## Mg3SbP [R3c]
r2SCAN meta-GGA results
ΔEf: -0.61 eV per atom

## NiZr2O5 [P21/c]
r2SCAN+U results
max. atomic moment: 1.65 μB
saturation magnetic polarisation Js: 0.00 T
energy change from FM to the most stable non-FM ordering: -60 meV per magnetic atom

## Mn2F5 [P-1]
HSE06 hybrid DFT results
ΔEf: -2.81 eV per atom

## Ag2CrSi [P4mm]
r2SCAN meta-GGA results
max. atomic moment: 3.15 μB
saturation magnetic polarisation Js: 0.02 T
absolute value of the spin polarization at EF: 11 %

## Dy2PdGeO6 [C2/c]
r2SCAN meta-GGA results
D_calc: 7.51 g/cm3
ΔE vs. competing phases: 50 meV per atom

## LiAlSe2(110) slab [I-42d]
r2SCAN meta-GGA results
valence band maximum below the vacuum level: 6.35 eV

## La2FeTe4 [P21]
r2SCAN+rVV10 results
max. atomic moment: 3.27 μB
saturation magnetic polarisation Js: 0.00 T
energy change from FM to the most stable non-FM ordering: -19 meV per magnetic atom

## Co3NiSn2 [P-3]
r2SCAN meta-GGA results
mean atomic volume: 15.5 Å³/atom

## FeInO3 [R3m]
r2SCAN meta-GGA results
D_calc: 6.18 g/cm3
ΔE vs. competing phases: 24 meV per atom
energy of cohesion: 4.86 eV per atom

## BaGa5Si3 [P-1]
r2SCAN meta-GGA results
ΔEf: -0.22 eV per atom

## Fe2AgGe [P-3]
r2SCAN meta-GGA results
ΔEf: 0.01 eV per atom

## SrAg2Al [Pnma]
r2SCAN meta-GGA results
D_calc: 5.97 g/cm3
ΔE vs. competing phases: 31 meV per atom
energy of cohesion: 3.04 eV per atom
electronic density of states at the Fermi level N(EF): 0.31 per eV per atom

## ZnBe3MoN4 [R3m]
r2SCAN meta-GGA results
modulus of rigidity (G): 140 GPa
Young's modulus: 351 GPa

## Ag3Mn(NO3)F6 [P1], start: HSE06
G0W0@HSE06 results
HSE06+G0W0 band gap: 5.06 eV
minimum spin-conserving direct band gap (HSE06+G0W0): 5.07 eV
CBM spin splitting ΔE_CBM (G₀W₀/HSE06): 0.30 eV
VBM exchange splitting ΔEex (G₀W₀/HSE06): 0.00 eV

## Mn2HfSe4 [P-3m1]
r2SCAN+rVV10 results
max. atomic moment: 3.97 μB
saturation magnetic polarisation Js: 0.00 T
energy change from FM to the most stable non-FM ordering: -381 meV per magnetic atom

## Ba2SnMo2N4 [Pmc21]
r2SCAN meta-GGA results
D_calc: 6.02 g/cm3
ΔE vs. competing phases: 135 meV per atom
energy of cohesion: 4.89 eV per atom
electronic density of states at the Fermi level N(EF): 0.51 per eV per atom